Relaxed structures from a DFT study of BAs (F-43m); under a constant hydrostatic tension of 2 GPa, in shear on (111) along [11-2]

They can include metastable forms, forms that only their symmetry keeps from distorting, and reference structures, such as a clean host or a free molecule. Many lattices were held, and may come from another functional.

The crystal (BAs), relaxed in r2SCAN with the lattice free, under a hydrostatic tension of 2 GPa:
{"group": "F-43m", "cell": {"a": 4.81}, "sites": [["As", "4c", 0.25, 0.25, 0.25], ["B", "4a", 0, 0, 0]]}

The crystal (BAs), relaxed in r2SCAN with its shear strain held at 1.4% and its other strains free, under a hydrostatic tension of 2 GPa:
{"group": "Cm", "cell": {"a": 5.865, "b": 3.404, "c": 3.423, "beta": 125.5}, "sites": [["As", "2a", 0.2502, 0.5, 0.2504], ["B", "2a", 0.4998, 0.5, 0.9996]]}

The crystal (BAs), relaxed in r2SCAN with its shear strain held at 3.5% and its other strains free, under a hydrostatic tension of 2 GPa:
{"group": "Cm", "cell": {"a": 5.829, "b": 3.41, "c": 3.455, "beta": 125.91}, "sites": [["As", "2a", 0.2505, 0.5, 0.2509], ["B", "2a", 0.4995, 0.5, 0.9991]]}

The crystal (BAs), relaxed in r2SCAN with its shear strain held at 7% and its other strains free, under a hydrostatic tension of 2 GPa:
{"group": "Cm", "cell": {"a": 5.778, "b": 3.419, "c": 3.512, "beta": 126.68}, "sites": [["As", "2a", 0.2511, 0.5, 0.2516], ["B", "2a", 0.4989, 0.5, 0.9984]]}

The crystal (BAs), relaxed in r2SCAN with its shear strain held at 10.5% and its other strains free, under a hydrostatic tension of 2 GPa:
{"group": "Cm", "cell": {"a": 5.736, "b": 3.43, "c": 3.571, "beta": 127.59}, "sites": [["As", "2a", 0.2517, 0.5, 0.2522], ["B", "2a", 0.4983, 0.5, 0.9978]]}

The crystal (BAs), relaxed in r2SCAN with its shear strain held at 14% and its other strains free, under a hydrostatic tension of 2 GPa:
{"group": "Cm", "cell": {"a": 5.703, "b": 3.44, "c": 3.631, "beta": 128.57}, "sites": [["As", "2a", 0.2525, 0.5, 0.253], ["B", "2a", 0.4975, 0.5, 0.997]]}

The crystal (BAs), relaxed in r2SCAN with its shear strain held at 17.5% and its other strains free, under a hydrostatic tension of 2 GPa:
{"group": "Cm", "cell": {"a": 5.678, "b": 3.45, "c": 3.692, "beta": 129.66}, "sites": [["As", "2a", 0.2534, 0.5, 0.2538], ["B", "2a", 0.4966, 0.5, 0.9962]]}

The crystal (BAs), relaxed in r2SCAN with its shear strain held at 21% and its other strains free, under a hydrostatic tension of 2 GPa:
{"group": "Cm", "cell": {"a": 5.656, "b": 3.457, "c": 3.752, "beta": 130.77}, "sites": [["As", "2a", 0.2547, 0.5, 0.2551], ["B", "2a", 0.4953, 0.5, 0.9949]]}

The crystal (BAs), relaxed in r2SCAN with its shear strain held at 24.5% and its other strains free, under a hydrostatic tension of 2 GPa:
{"group": "Cm", "cell": {"a": 5.641, "b": 3.467, "c": 3.813, "beta": 131.92}, "sites": [["As", "2a", 0.2559, 0.5, 0.2563], ["B", "2a", 0.4941, 0.5, 0.9937]]}

The crystal (BAs), relaxed in r2SCAN with its shear strain held at 28% and its other strains free, under a hydrostatic tension of 2 GPa:
{"group": "Cm", "cell": {"a": 5.628, "b": 3.474, "c": 3.873, "beta": 133.07}, "sites": [["As", "2a", 0.2574, 0.5, 0.2576], ["B", "2a", 0.4926, 0.5, 0.9924]]}

The crystal (BAs), relaxed in r2SCAN with its shear strain held at 31.5% and its other strains free, under a hydrostatic tension of 2 GPa:
{"group": "Cm", "cell": {"a": 5.623, "b": 3.481, "c": 3.936, "beta": 134.24}, "sites": [["As", "2a", 0.259, 0.5, 0.2591], ["B", "2a", 0.491, 0.5, 0.9909]]}

The crystal (BAs), relaxed in r2SCAN with its shear strain held at 35% and its other strains free, under a hydrostatic tension of 2 GPa:
{"group": "Cm", "cell": {"a": 5.613, "b": 3.484, "c": 3.947, "beta": 134.58}, "sites": [["As", "2a", 0, 0.5, 0.7391], ["B", "2a", 0.5, 0.5, 0.0109]]}

The crystal (BAs), relaxed in r2SCAN with its shear strain held at 38.5% and its other strains free, under a hydrostatic tension of 2 GPa:
{"group": "Cm", "cell": {"a": 5.596, "b": 3.487, "c": 3.874, "beta": 133.41}, "sites": [["As", "2a", 0.4998, 0, 0.7369], ["B", "2a", 0.0002, 0, 0.0131]]}

The crystal (BAs), relaxed in r2SCAN with its shear strain held at 45.5% and its other strains free, under a hydrostatic tension of 2 GPa:
{"group": "Cm", "cell": {"a": 5.577, "b": 3.48, "c": 3.74, "beta": 131.01}, "sites": [["As", "2a", 0.4997, 0, 0.732], ["B", "2a", 0.0003, 0, 0.018]]}

The crystal (BAs), relaxed in r2SCAN with its shear strain held at 42% and its other strains free, under a hydrostatic tension of 2 GPa:
{"group": "Cm", "cell": {"a": 5.582, "b": 3.486, "c": 3.803, "beta": 132.21}, "sites": [["As", "2a", 0.4999, 0, 0.7347], ["B", "2a", 0.0001, 0, 0.0153]]}

The crystal (BAs), relaxed in PBEsol with the lattice free, under a hydrostatic tension of 2 GPa:
{"group": "F-43m", "cell": {"a": 4.79}, "sites": [["As", "4d", 0.25, 0.25, 0.75], ["B", "4a", 0, 0, 0]]}

The crystal (BAs), relaxed in PBEsol with its shear strain held at 1.4% and its other strains free, under a hydrostatic tension of 2 GPa:
{"group": "Cm", "cell": {"a": 5.841, "b": 3.391, "c": 3.409, "beta": 125.51}, "sites": [["As", "2a", 0.2502, 0.5, 0.2504], ["B", "2a", 0.4998, 0.5, 0.9996]]}

The crystal (BAs), relaxed in PBEsol with its shear strain held at 3.5% and its other strains free, under a hydrostatic tension of 2 GPa:
{"group": "Cm", "cell": {"a": 5.805, "b": 3.397, "c": 3.441, "beta": 125.91}, "sites": [["As", "2a", 0.2506, 0.5, 0.251], ["B", "2a", 0.4994, 0.5, 0.999]]}

The crystal (BAs), relaxed in PBEsol with its shear strain held at 7% and its other strains free, under a hydrostatic tension of 2 GPa:
{"group": "Cm", "cell": {"a": 5.754, "b": 3.407, "c": 3.497, "beta": 126.7}, "sites": [["As", "2a", 0.2512, 0.5, 0.2519], ["B", "2a", 0.4988, 0.5, 0.9981]]}

The crystal (BAs), relaxed in PBEsol with its shear strain held at 10.5% and its other strains free, under a hydrostatic tension of 2 GPa:
{"group": "Cm", "cell": {"a": 5.711, "b": 3.419, "c": 3.555, "beta": 127.62}, "sites": [["As", "2a", 0.2519, 0.5, 0.2526], ["B", "2a", 0.4981, 0.5, 0.9974]]}

The crystal (BAs), relaxed in PBEsol with its shear strain held at 14% and its other strains free, under a hydrostatic tension of 2 GPa:
{"group": "Cm", "cell": {"a": 5.677, "b": 3.428, "c": 3.614, "beta": 128.63}, "sites": [["As", "2a", 0.2528, 0.5, 0.2534], ["B", "2a", 0.4972, 0.5, 0.9966]]}

The crystal (BAs), relaxed in PBEsol with its shear strain held at 17.5% and its other strains free, under a hydrostatic tension of 2 GPa:
{"group": "Cm", "cell": {"a": 5.646, "b": 3.438, "c": 3.671, "beta": 129.69}, "sites": [["As", "2a", 0.254, 0.5, 0.2547], ["B", "2a", 0.496, 0.5, 0.9953]]}

The crystal (BAs), relaxed in PBEsol with its shear strain held at 21% and its other strains free, under a hydrostatic tension of 2 GPa:
{"group": "Cm", "cell": {"a": 5.621, "b": 3.447, "c": 3.73, "beta": 130.81}, "sites": [["As", "2a", 0.2553, 0.5, 0.256], ["B", "2a", 0.4947, 0.5, 0.994]]}

The crystal (BAs), relaxed in PBEsol with its shear strain held at 24.5% and its other strains free, under a hydrostatic tension of 2 GPa:
{"group": "Cm", "cell": {"a": 5.602, "b": 3.457, "c": 3.788, "beta": 131.96}, "sites": [["As", "2a", 0.2567, 0.5, 0.2573], ["B", "2a", 0.4933, 0.5, 0.9927]]}

The crystal (BAs), relaxed in PBEsol with its shear strain held at 28% and its other strains free, under a hydrostatic tension of 2 GPa:
{"group": "Cm", "cell": {"a": 5.586, "b": 3.465, "c": 3.846, "beta": 133.13}, "sites": [["As", "2a", 0.2584, 0.5, 0.2588], ["B", "2a", 0.4916, 0.5, 0.9912]]}

The crystal (BAs), relaxed in PBEsol with its shear strain held at 31.5% and its other strains free, under a hydrostatic tension of 2 GPa:
{"group": "Cm", "cell": {"a": 5.574, "b": 3.472, "c": 3.904, "beta": 134.3}, "sites": [["As", "2a", 0.2603, 0.5, 0.2605], ["B", "2a", 0.4897, 0.5, 0.9895]]}

The crystal (BAs), relaxed in PBEsol with its shear strain held at 35% and its other strains free, under a hydrostatic tension of 2 GPa:
{"group": "Cm", "cell": {"a": 5.561, "b": 3.477, "c": 3.907, "beta": 134.52}, "sites": [["As", "2a", 0.4999, 0, 0.7375], ["B", "2a", 0.0001, 0, 0.0125]]}

The crystal (BAs), relaxed in PBEsol with its shear strain held at 38.5% and its other strains free, under a hydrostatic tension of 2 GPa:
{"group": "Cm", "cell": {"a": 5.539, "b": 3.477, "c": 3.829, "beta": 133.33}, "sites": [["As", "2a", 0.4994, 0, 0.7347], ["B", "2a", 0.0006, 0, 0.0153]]}

The crystal (BAs), relaxed in PBEsol with its shear strain held at 42% and its other strains free, under a hydrostatic tension of 2 GPa:
{"group": "Cm", "cell": {"a": 5.517, "b": 3.479, "c": 3.751, "beta": 132.13}, "sites": [["As", "2a", 0.4992, 0, 0.7315], ["B", "2a", 0.0008, 0, 0.0185]]}

The crystal (BAs), relaxed in PBEsol with its shear strain held at 45.5% and its other strains free, under a hydrostatic tension of 2 GPa:
{"group": "Cm", "cell": {"a": 5.504, "b": 3.477, "c": 3.679, "beta": 130.94}, "sites": [["As", "2a", 0.4989, 0, 0.7281], ["B", "2a", 0.0011, 0, 0.0219]]}

The crystal (BAs), relaxed in PBEsol with its shear strain held at 52.5% and its other strains free, under a hydrostatic tension of 2 GPa:
{"group": "Cm", "cell": {"a": 5.483, "b": 3.472, "c": 3.544, "beta": 128.45}, "sites": [["As", "2a", 0.4988, 0, 0.7213], ["B", "2a", 0.0012, 0, 0.0287]]}

The crystal (BAs), relaxed in PBEsol with its shear strain held at 56% and its other strains free, under a hydrostatic tension of 2 GPa:
{"group": "Cm", "cell": {"a": 5.476, "b": 3.466, "c": 3.48, "beta": 127.15}, "sites": [["As", "2a", 0.499, 0, 0.7175], ["B", "2a", 0.001, 0, 0.0325]]}

The crystal (BAs), relaxed in PBEsol with its shear strain held at 49% and its other strains free, under a hydrostatic tension of 2 GPa:
{"group": "Cm", "cell": {"a": 5.491, "b": 3.475, "c": 3.609, "beta": 129.7}, "sites": [["As", "2a", 0.4987, 0, 0.7248], ["B", "2a", 0.0013, 0, 0.0252]]}

The crystal (BAs), relaxed in RPBE with the lattice free, under a hydrostatic tension of 2 GPa:
{"group": "F-43m", "cell": {"a": 4.866}, "sites": [["As", "4d", 0.25, 0.25, 0.75], ["B", "4a", 0, 0, 0]]}

The crystal (BAs), relaxed in RPBE with its shear strain held at 1.4% and its other strains free, under a hydrostatic tension of 2 GPa:
{"group": "Cm", "cell": {"a": 5.934, "b": 3.444, "c": 3.463, "beta": 125.5}, "sites": [["As", "2a", 0.2502, 0.5, 0.2504], ["B", "2a", 0.4998, 0.5, 0.9996]]}

The crystal (BAs), relaxed in RPBE with its shear strain held at 3.5% and its other strains free, under a hydrostatic tension of 2 GPa:
{"group": "Cm", "cell": {"a": 5.898, "b": 3.45, "c": 3.496, "beta": 125.9}, "sites": [["As", "2a", 0.2505, 0.5, 0.2509], ["B", "2a", 0.4995, 0.5, 0.9991]]}

The crystal (BAs), relaxed in RPBE with its shear strain held at 7% and its other strains free, under a hydrostatic tension of 2 GPa:
{"group": "Cm", "cell": {"a": 5.846, "b": 3.459, "c": 3.554, "beta": 126.68}, "sites": [["As", "2a", 0.2511, 0.5, 0.2516], ["B", "2a", 0.4989, 0.5, 0.9984]]}

The crystal (BAs), relaxed in RPBE with its shear strain held at 10.5% and its other strains free, under a hydrostatic tension of 2 GPa:
{"group": "Cm", "cell": {"a": 5.804, "b": 3.47, "c": 3.613, "beta": 127.58}, "sites": [["As", "2a", 0.2516, 0.5, 0.2521], ["B", "2a", 0.4984, 0.5, 0.9979]]}

The crystal (BAs), relaxed in RPBE with its shear strain held at 14% and its other strains free, under a hydrostatic tension of 2 GPa:
{"group": "Cm", "cell": {"a": 5.77, "b": 3.479, "c": 3.674, "beta": 128.57}, "sites": [["As", "2a", 0.2524, 0.5, 0.2529], ["B", "2a", 0.4976, 0.5, 0.9971]]}

The crystal (BAs), relaxed in RPBE with its shear strain held at 17.5% and its other strains free, under a hydrostatic tension of 2 GPa:
{"group": "Cm", "cell": {"a": 5.742, "b": 3.489, "c": 3.735, "beta": 129.63}, "sites": [["As", "2a", 0.2534, 0.5, 0.2538], ["B", "2a", 0.4966, 0.5, 0.9962]]}

The crystal (BAs), relaxed in RPBE with its shear strain held at 21% and its other strains free, under a hydrostatic tension of 2 GPa:
{"group": "Cm", "cell": {"a": 5.721, "b": 3.497, "c": 3.796, "beta": 130.77}, "sites": [["As", "2a", 0.2546, 0.5, 0.255], ["B", "2a", 0.4954, 0.5, 0.995]]}

The crystal (BAs), relaxed in RPBE with its shear strain held at 24.5% and its other strains free, under a hydrostatic tension of 2 GPa:
{"group": "Cm", "cell": {"a": 5.704, "b": 3.506, "c": 3.856, "beta": 131.92}, "sites": [["As", "2a", 0.2559, 0.5, 0.2562], ["B", "2a", 0.4941, 0.5, 0.9938]]}

The crystal (BAs), relaxed in RPBE with its shear strain held at 28% and its other strains free, under a hydrostatic tension of 2 GPa:
{"group": "Cm", "cell": {"a": 5.691, "b": 3.515, "c": 3.917, "beta": 133.09}, "sites": [["As", "2a", 0.2574, 0.5, 0.2576], ["B", "2a", 0.4926, 0.5, 0.9924]]}

The crystal (BAs), relaxed in RPBE with its shear strain held at 31.5% and its other strains free, under a hydrostatic tension of 2 GPa:
{"group": "Cm", "cell": {"a": 5.683, "b": 3.522, "c": 3.978, "beta": 134.26}, "sites": [["As", "2a", 0.259, 0.5, 0.2591], ["B", "2a", 0.491, 0.5, 0.9909]]}

The crystal (BAs), relaxed in RPBE with its shear strain held at 35% and its other strains free, under a hydrostatic tension of 2 GPa:
{"group": "Cm", "cell": {"a": 5.673, "b": 3.524, "c": 3.988, "beta": 134.57}, "sites": [["As", "2a", 0.4999, 0, 0.7389], ["B", "2a", 0.0001, 0, 0.0111]]}

The crystal (BAs), relaxed in RPBE with its shear strain held at 38.5% and its other strains free, under a hydrostatic tension of 2 GPa:
{"group": "Cm", "cell": {"a": 5.654, "b": 3.525, "c": 3.912, "beta": 133.38}, "sites": [["As", "2a", 0.4996, 0, 0.7364], ["B", "2a", 0.0004, 0, 0.0136]]}

The crystal (BAs), relaxed in RPBE with its shear strain held at 45.5% and its other strains free, under a hydrostatic tension of 2 GPa:
{"group": "Cm", "cell": {"a": 5.629, "b": 3.518, "c": 3.772, "beta": 130.99}, "sites": [["As", "2a", 0.4997, 0, 0.7313], ["B", "2a", 0.0003, 0, 0.0187]]}

The crystal (BAs), relaxed in RPBE with its shear strain held at 42% and its other strains free, under a hydrostatic tension of 2 GPa:
{"group": "Cm", "cell": {"a": 5.639, "b": 3.523, "c": 3.84, "beta": 132.19}, "sites": [["As", "2a", 0.4996, 0, 0.734], ["B", "2a", 0.0004, 0, 0.016]]}
